Computed values

[ωB97X-D3(BJ)] the product complex of the gas-phase ligand exchange Sc(N(CH3)2)3 + Zn(C2H5)2 → Sc(N(CH3)2)2(C2H5) + Zn(N(CH3)2)(C2H5), singlet: zinc–nitrogen distance for the bond that the reaction forms = 2.04 angstrom, Mayer bond order for the zinc–nitrogen bond established in the course of the reaction = 0.43